DFT results

Calculations on CaYS2 (P4/mmm) with r2SCAN yield a cell volume per atom of 22 A^3/atom.